ordered Ge₀.₅Si₂.₅N₄ (F-43m), ε = +1.6% along [111], all other strain components zero / r²SCAN+D3(BJ)-ATM / energy difference ΔE with respect to the unstrained lattice 5.053 meV atom⁻¹ / applied uniaxial stress (σ > 0 for tension) 11.84 GPa
magnesite (magnesium carbonate), -3% uniaxial strain parallel to [1-100] / r2SCAN / energy difference ΔE with respect to the unstrained lattice 6.466 meV atom⁻¹ / applied uniaxial stress (σ > 0 for tension) -7.195 GPa
Al₆P₅As (P-4m2), +0.8% uniaxial strain parallel to [001] / r2SCAN / energy difference ΔE with respect to the unstrained lattice 0.383 meV atom⁻¹ / applied uniaxial stress (σ > 0 for tension) 0.746 GPa
TiTaCo₂Si₂ (Amm2), biaxially strained by -3.6% in the (010) plane, cell otherwise fixed / PET-OMat-S (machine-learned potential) / energy difference ΔE with respect to the unstrained lattice 44.00 meV atom⁻¹ / ⟨σ∥⟩ (tension positive) -15.90 GPa
ordered Rb₀.₅Li₀.₅Br (Immm), -1.5% uniaxial strain parallel to [100] / vdW-DF2 / energy difference ΔE with respect to the unstrained lattice 0.595 meV atom⁻¹ / applied uniaxial stress (σ > 0 for tension) -0.360 GPa
MgInAlSe4 (I-4), +1.5% biaxial strain in the (110) plane / r2SCAN / energy difference ΔE with respect to the unstrained lattice 2.525 meV atom⁻¹ / ⟨σ∥⟩ (tension positive) 0.979 GPa
Ni7Al (I4/mmm), +0.75% biaxial strain in the (100) plane / PET-OMat-S (machine-learned potential) / energy difference ΔE with respect to the unstrained lattice 0.858 meV atom⁻¹ / ⟨σ∥⟩ (tension positive) 1.636 GPa
B4 zinc oxide, biaxially strained by +1.6% in the (10-10) plane, cell otherwise fixed / PBEsol / energy difference ΔE with respect to the unstrained lattice 4.371 meV atom⁻¹ / ⟨σ∥⟩ (tension positive) 4.831 GPa
TlNbOBr₄ (C2), +5.4% [010]/[100] shear strain / rVV10 / energy difference ΔE with respect to the unstrained lattice 2.915 meV atom⁻¹ / shear stress 0.626 GPa
ordered Ga₀.₇₅Al₀.₂₅N (P3m1), (0001) in-plane biaxial strain of +1.2% / vdW-DF3-opt2 / energy difference ΔE with respect to the unstrained lattice 4.106 meV atom⁻¹ / ⟨σ∥⟩ (tension positive) 4.878 GPa
NaCl-type cadmium sulfide, +4.5% uniaxial strain parallel to [001] / mBEEF / energy difference ΔE with respect to the unstrained lattice 8.380 meV atom⁻¹ / applied uniaxial stress (σ > 0 for tension) 2.949 GPa
2H-copper aluminum oxide, (11-20) in-plane biaxial strain of +1% / PET-OMat-S (machine-learned potential) / energy difference ΔE with respect to the unstrained lattice 2.781 meV atom⁻¹ / ⟨σ∥⟩ (tension positive) 4.277 GPa
InGaB₂N₄ (I-42m), biaxially strained by +1.6% in the (110) plane, cell otherwise fixed / vdW-DF2 / energy difference ΔE with respect to the unstrained lattice 7.413 meV atom⁻¹ / ⟨σ∥⟩ (tension positive) 7.483 GPa
B1 strontium oxide, (110) in-plane biaxial strain of +2.4% / WC / energy difference ΔE with respect to the unstrained lattice 10.77 meV atom⁻¹ / ⟨σ∥⟩ (tension positive) 4.295 GPa
BaHfP2O8 (P-3m1), +1.5% biaxial strain in the (0001) plane / MACE-MPA-0 (machine-learned potential) / energy difference ΔE with respect to the unstrained lattice 4.443 meV atom⁻¹ / ⟨σ∥⟩ (tension positive) 2.985 GPa
chalcopyrite zinc germanium arsenide, (110) in-plane biaxial strain of +1.2% / PET-OMat-S (machine-learned potential) / energy difference ΔE with respect to the unstrained lattice 2.846 meV atom⁻¹ / ⟨σ∥⟩ (tension positive) 1.551 GPa
BaGeO₃ (barium germanate) (R-3), (11-20) in-plane biaxial strain of +1% / r2SCAN / energy difference ΔE with respect to the unstrained lattice 1.368 meV atom⁻¹ / ⟨σ∥⟩ (tension positive) 1.529 GPa
InGaAlN3 (P3m1), -1% biaxial strain in the (11-20) plane / PBEsol / energy difference ΔE with respect to the unstrained lattice 2.861 meV atom⁻¹ / ⟨σ∥⟩ (tension positive) -3.583 GPa
PbGeTe₄ (I422), (001) in-plane biaxial strain of -0.5% / MACE-MPA-0 (machine-learned potential) / energy difference ΔE with respect to the unstrained lattice 0.334 meV atom⁻¹ / ⟨σ∥⟩ (tension positive) -0.345 GPa
rhombohedral aluminum carbide, +3.6% [0001]/[11-20] shear strain / PBEsol / energy difference ΔE with respect to the unstrained lattice 4.874 meV atom⁻¹ / shear stress 3.777 GPa
CuPt-ordered Ga₀.₅Al₀.₅As, (0001) in-plane biaxial strain of -1.5% / GFN1-xTB (tight binding) / energy difference ΔE with respect to the unstrained lattice 4.241 meV atom⁻¹ / ⟨σ∥⟩ (tension positive) -2.021 GPa
InGa₃Te₃S (P3m1), (0001) in-plane biaxial strain of +1% / r²SCAN+D3(BJ) / energy difference ΔE with respect to the unstrained lattice 1.735 meV atom⁻¹ / ⟨σ∥⟩ (tension positive) 0.928 GPa
MgZn₂S₃ (P3m1), biaxially strained by +1% in the (0001) plane, cell otherwise fixed / optPBE-vdW / energy difference ΔE with respect to the unstrained lattice 1.806 meV atom⁻¹ / ⟨σ∥⟩ (tension positive) 1.456 GPa
27R-silicon carbide, +1.5% uniaxial strain parallel to [1-100] / non-SCC DFTB (tight binding) / energy difference ΔE with respect to the unstrained lattice 3.122 meV atom⁻¹ / applied uniaxial stress (σ > 0 for tension) 6.150 GPa